First-principles data

Formula, Symmetry, System, Functional, Remark, Result
baddeleyite-type HfO2, -, "S_O-Nb_Hf pair, in its lowest form at each charge", DD-r2SCAN, not checked against measurements, "defect relaxation volume in charge state +1 at E_F = E_VBM -1.3 Å³; defect relaxation volume in charge state +1 at E_F = E_CBM -0.1 Å³; rate of change of the formation energy with equibiaxial tensile strain in (001), charge +1, Fermi level at the top of the valence band -191 meV/%; linear coefficient of E_f(ε) for uniaxial stress in the [100] direction, ε > 0 in tension, charge state +1, ε_F at the VBM 53 meV/%"
HfZrO4, Pc, "N on O's site next to Sc on Hf's site, an ordered alloy, in its lowest form at each charge", HSE, not checked against measurements, defect relaxation volume in charge state +1 at E_F = E_VBM 4.6 Å³; defect relaxation volume in charge state +1 at E_F = E_CBM 6.3 Å³